First-principles data

At the HSE06 with spin–orbit coupling level, negative charge carriers (e⁻) in TiCaTeO6 in P312 shows a peak τ-scaled power factor σS²/τ at room temperature of 4.4 ×10¹⁰ W/(m K² s), a peak τ-scaled power factor σS²/τ at 600 K of 12 ×10¹⁰ W/(m K² s) and a peak τ-scaled power factor σS²/τ at 900 K of 18 ×10¹⁰ W/(m K² s). According to r²SCAN+U, CrTaO4 in I41md has a Cr RMS displacement per axis at 0 K of 0.035 angstrom, a Ta RMS displacement per axis at 0 K of 0.027 angstrom and an O RMS displacement per axis at 0 K of 0.052 angstrom.